Simulation summary

| Compound | Symmetry | System | Functional | Remark | Result |
|---|---|---|---|---|---|
| Hf0.5Zr0.5O2, polar orthorhombic Pca21 structure, O sublattice 3.12% vacant with no charge compensation | - | (111) thin film, in-plane biaxial strain +2%, one Hf16Zr16O62 quasirandom supercell, homogeneous ferroelectric switching with the path passing through the tetragonal polymorph | r²SCAN+rVV10 | the tetragonal structure is distorted | mean anion travel with respect to the cation sublattice 0.566 angstrom; path-averaged effective charge of an anion -1.95 e |
| the gas-phase ligand exchange AlH(CH3CH(CH3)O)(CH3) + SiH4 → AlH2(CH3CH(CH3)O) + SiH3CH3 | - | - | r²SCAN-D4//ωB97X-D3(BJ) | not checked against measurements | molar reaction enthalpy ΔrH at T = 298 K 8.0 kJ/mol |
| monoclinic (P21/c) HfO2 with Se on 3.12% of the anion sites | - | Hf32O62Se2 supercell, cell shape and volume relaxed to zero stress | hybrid DFT (HSE06) | not checked against measurements | ⟨ε∞⟩ 4.52 |
| amorphous HfO2 on amorphous SiO2 | - | O atom (bonded to 4 Hf at 2.03 to 2.69 Å; 4.5 Å from the defect's centre; 5.3 Å into the amorphous HfO2 from the interface) at interstitial H (charge -1; 2.9 Å into the amorphous HfO2 from the interface) in a stack | hybrid DFT (HSE06) | one small model of the interface; includes a wider rearrangement of the stack | ground-state IAO charge of O -0.81 e |
| the aqueous oxidation of the Si-Ge bond of SiH2(OH)-GeH3 (a cluster model of SiGe) by H2SO5 | - | 3 further explicit waters, etchant at 1 mol/L, its parts already together, multistep oxidation | ωB97M-V/C-PCM//B3LYP-D4 | this method missed its lab check; a lower path may exist; ωB97M-V's barriers for Ge and SiGe are far above those from measured etch rates | overall free-energy barrier ΔG‡ (25 °C, largest climb from the reactants or any earlier minimum) 101.2 kJ/mol; log10 of the Eyring rate constant per bond (s⁻¹) at 25 °C and 1 M preassociated etchant -4.9 |
| HZO | Pc, no. 7 | cobalt-on-hafnium substitution, polar orthorhombic phase, Hf and Zr in alternate (001) planes, charge +1, spin 1, about C1 symmetry, nucleus: Zr with 7 O at 2.08 to 2.29 Å, 3.63 Å from the atom with the most spin | hybrid DFT (HSE06) | not checked against measurements; a lower, rearranged state exists; the ground state is unsure | CQ(⁹¹Zr) 30.3 MHz; asymmetry parameter η 0.40 |
| alpha-cristobalite SiO2 (101) surface carrying 4.9 × 10¹⁴ single silanols/cm² | - | band of the O-H stretch of OH bonded to Si (2 modes per cell) at the reacting site after the step Hf-O-H* + HfCl4 → Hf-O-HfCl3* + HCl (earlier: HfCl4 binds at O-H and loses Cl as HCl, then H2O replaces the grafted group's Cl with OH, releasing HCl (three times)), supercell cross-section 1.6 nm² | DFT-PBEsol | not checked against measurements; the product may have lower forms; rough, from few k-points | in-plane IR intensity per cell (x + y) 590 km/mol |
| cluster of 2 niobium atoms on adsorbate-free CoSi2(111) whose surface is a Si-Co-Si trilayer | - | best structure from the search, no reaction with the substrate | RPBE | the same calculation in r2SCAN+rVV10 missed its lab check | Eb/n relative to isolated adatoms (positive = attractive) -1.04 eV; energy cost of splitting off one atom as an isolated adatom -2.08 eV; formation energy per metal atom (reference: bulk metal) 0.59 eV; per-atom atomisation energy of the adsorbed cluster into gas-phase atoms, leaving the clean slab 5.79 eV |
| (100) face of silicon, 2×1 reconstructed and covered with one hydrogen per dimer atom, after gaining 5.1 HCl units per square nanometer | - | recoil ejection of SiH3 from the surface, outward momentum normal to the surface imparted to the entire SiH3 moiety, attached via 1 Si–Si bond with its Si lying 2.39 Å beneath the topmost atom, 1.18 nm² simulation cell, 0 K | DFT (r2SCAN) | this method missed its lab check on differences between elements' cohesive energies | frozen-fragment dissociation energy for loss of neutral SiH3 2.84 eV |
| S_Ru at the RuAl(110)/α-quartz SiO2(0001) coincidence interface with O-terminated SiO2 | - | one impurity atom per 1.26 nm², near-coincidence match of 10:6 surface cells, in-plane rotation 0°, misfit accommodated by straining SiO2 1.1% and -1% | RPBE | not checked against measurements; an idealized interface, with no sites tried inside the SiO2; the partner has distorted; the host has moments that may be an artifact; the interface was relaxed in a higher electronic state | impurity segregation energy at the most favourable site with respect to a substitutional lattice site in bulk RuAl (negative = exothermic) -3.54 eV |
| cubic lanthanum oxide | - | interstitial tungsten | DFT (r2SCAN) | - | Bader charge of the W atom in charge state +6 3.03 e; Bader charge of the W atom in charge state +5 2.69 e; Bader charge of the W atom in charge state +4 2.34 e; Bader charge of the W atom in charge state +3 1.90 e; Bader charge of the W atom in charge state +2 1.53 e; Bader charge of the W atom in charge state +1 1.16 e |
| wurtzite GaN | P63mc | P on N's site next to interstitial H, net spin 1 μB at charge 0 and 0 μB at charge -1, in a metastable form at charge -1 | DFT (r2SCAN) | one charge is never the lowest (negative U); such barriers missed their lab check, and real ones can be far lower | classical electron trapping barrier from configuration-coordinate potential energy curves, defect charge 0 before capture 0.11 eV; Marcus barrier height for electron trapping at the defect with charge 0 0.07 eV; Eb,p (classical, CC diagram, q = -1 before capture) 0.68 eV; nonradiative hole capture barrier in the Marcus approximation, charge state -1 before capture 0.13 eV |
| amorphous InGaZnO4 with 6.9 OH groups/nm² | - | C atom (in C3H7AlO; bonded to H, O and 2 C) of the adsorbed product of the step O-H* + O-AlMe(OiPr)* → (O)2Al(OiPr)* + CH4 (earlier: AlMe2(OiPr) monomer binds at O-H and loses Me as CH4), surface concentration Γ = 0.86 nm⁻² | PBEsol ΔSCF on r²SCAN+rVV10 geometries | its lab check passed, but had no case like this; one small patch, and a learned potential made the glass; the surface is metastable, as it has a lower form; the product may have lower forms | C 1s core-level binding energy (CLBE, from the surface's pre-adsorption vacuum level, aligned to one measured peak) 291.40 eV |
| Ge monovacancy in the vicinity of the Si0.75Ge0.25(110)/SiO2 interface with Si0.75Ge0.25 epitaxially strained to Si | - | 4.6 Å into the Si0.75Ge0.25 from interface 2, at a site bonded to 4 Si, Fermi level at the VBM of Si0.75Ge0.25, against Ge | DFT (r2SCAN) | one site in one model; the defect moves or rebonds away from this site; not checked against measurements | E_f (q = +1) 3.32 eV |
| MgO | Fm-3m | Sc on Mg's site next to a vacancy of Mg, in its lowest form at each charge | HSEsol | the supercell may bias an open shell's anisotropy; not checked against measurements | lowest eigenvalue of the elastic dipole tensor in charge state 0 (positive for lattice expansion) 3.3 eV; P2 (q = 0), elastic dipole tensor eigenvalue with P1 ≤ P2 ≤ P3 (positive for expansion) 5.3 eV; maximum eigenvalue of the elastic dipole tensor Pij for q = 0 (positive = expansive) 6.0 eV |
| amorphous In-Ga-Zn oxide (In:Ga:Zn = 1:3:6) | - | O atom (bonded to 1 In and 3 Zn; to 1 In and 2 Zn without the defect; 2.55 Å from the defect) at an O vacancy holding one H (charge -1; as H on metal; the missing O was bonded to 1 In, 1 Ga and 2 Zn; nearest metals Zn at 1.5 Å, Ga at 1.7 Å, Zn at 2.0 Å, In at 2.6 Å and Ga at 3.5 Å) | DFT (r2SCAN) | such values missed their lab check; a learned potential made the glass; metals trap two of the electrons, and in HSE06 such forms are almost never as stable as charge +1 | C_Q (e²qQ/h) of ¹⁷O 4.51 MHz; electric field gradient asymmetry parameter 0.26 |
| bixbyite indium oxide | - | complex formed by a fluorine-on-oxygen substitution and the indium vacancy, 6-fold O-coordinated In site, mean distance 2.19 Å, total magnetic moment 1 μB for q = -1 and 0 μB for q = -2 | DD-r²SCAN | one charge is never the lowest (negative U) | configuration-coordinate difference ΔQ between the q = -1 and q = -2 equilibrium geometries 3.30 amu^½ Å; ΔR_max between charge states -1 and -2 0.18 angstrom |
| the Σ3 (55-1)/(117)[1-10] asymmetric tilt grain boundary in fcc Cu | - | pulled along its normal at 0 K with the lateral lattice held, 53-site bicrystal 2.5 Å across at its narrowest with boundaries 13 Å apart, 450 eV cutoff, strain counted from the clean bicrystal's length, tension positive | RPBE | not fully relaxed | stress along the loading direction at 15% strain 8.3 GPa |
| amorphous In-Zn oxide (In:Zn = 1:2) | - | O atom (bonded to 2 In and 2 Zn; 3.71 Å from the defect) at an O vacancy (charge +2; the missing O was bonded to 2 In and 2 Zn; nearest metals Zn at 1.7 Å, In at 2.2 Å, In at 2.3 Å, Zn at 2.9 Å and Zn at 3.2 Å) | LAK on r²SCAN geometries | such values missed their lab check; a learned potential made the glass | C_Q (e²qQ/h) of ¹⁷O 1.56 MHz |
| short-circuited RhAl/KNbO3/RhAl (001) heterostructure with Rh-terminated RhAl and with KNbO3 in the tetragonal P4mm phase | - | 16 cation planes thick, ending in NbO2 below and KO above, CsCl-type RhAl strained to fit the film, abrupt single-domain model, polarized toward the top interface, reached by spontaneous reversal from the opposite polarity, planes counted from the interface that the polarization points away from | r²SCAN+rVV10 | not checked against measurements; the electrode is strained by up to 5.6% | out-of-plane polar cation–anion displacement in cation layer 13 0.15 angstrom; out-of-plane polar cation–anion displacement in cation layer 14 0.08 angstrom; out-of-plane polar cation–anion displacement in cation layer 15 0.16 angstrom; out-of-plane polar cation–anion displacement in cation layer 16 -0.20 angstrom |
| amorphous In-Ga oxide (In:Ga = 2:1) | - | In atom (bonded to 4 O; to 5 O without the defect; 2.53 Å from the defect) at an O vacancy holding one H (charge +1; as H on metal; the missing O was bonded to 4 In; nearest metals In at 2.2 Å, In at 2.2 Å, In at 2.5 Å, In at 2.6 Å and Ga at 3.6 Å) | LAK on r²SCAN geometries | such values missed their lab check, which had only other elements; a learned potential made the glass; the sign means little, as η is near 1 | ¹¹⁵In quadrupole coupling C_Q (eQV_zz/h) 259 MHz |
| the aqueous cleavage of the Si-O bond of Si(CH2CH2CF3)(OH)2-OSiH3 (a cluster model of a low-k film or a silane's monolayer) by HF with H3O⁺ | - | 3 further explicit waters, etchant at 1 mol/L, its parts already together, associative path | LC-ωPBE-D3(BJ)/SMD//B3LYP-D4 | this method missed its lab check | TS4 Gibbs energy ΔG referenced to the separate reactants at 25 °C (Si–O bond rupture) 54.4 kJ/mol; Gibbs energy ΔG of the post-reactive complex relative to the reactants at infinite separation (25 °C) 26.2 kJ/mol |
| amorphous In-Zn-O with In:Zn = 2:1 | - | O atom (neighbours In at 2.15 Å (which has 6 O), In at 2.17 Å (5 O), In at 2.28 Å (6 O), In at 2.37 Å (5 O); 2.5 Å from the defect) at an O vacancy (charge +2; the missing O was bonded to 3 In; nearest metals In at 2.3 Å, In at 2.7 Å, In at 2.8 Å, Zn at 2.9 Å and Zn at 3.0 Å) | HSE06 on r²SCAN geometries | such values missed their lab check; a learned potential made the glass; includes a lasting rearrangement of the glass | C_Q (e²qQ/h) of ¹⁷O 3.44 MHz; electric field gradient asymmetry parameter 0.76 |
| CF3C(O)2CHC(CF3)O decomposition (CF3C(O)2CHC(CF3)O* → hfac* + O*) on Rh(100) | - | hfac: hexafluoroacetylacetonate | r²SCAN+rVV10//rev-vdW-DF2 | the same calculation in rev-vdW-DF2 missed its lab check; the barrier may be too low, as DFT didn't follow the whole path | activation energy from the adsorbed reactant 0.52 eV |